| Formula | Symmetry | Case | Method | Surface energy [J/m²] |
|---|---|---|---|---|
| monoclinic Ca3Ag2Ge4(010) surface | C2/m | d_slab = 4.4 Å | MACE-MPA-0 (machine-learned potential) | 0.7 |